Computed values

[r2SCAN] Ni2SrGeP (I4mm): Fermi-level DOS projected onto Sr 4d orbitals (per eV per Sr atom) = 0.41, Fermi-level DOS projected onto Ni 3d orbitals (per eV per Ni atom) = 0.71, Fermi-level DOS projected onto Ge 4s orbitals (per eV per Ge atom) = 0.042, Fermi-level DOS projected onto Ge 4p orbitals (per eV per Ge atom) = 0.41, Fermi-level DOS projected onto P 3p orbitals (per eV per P atom) = 0.40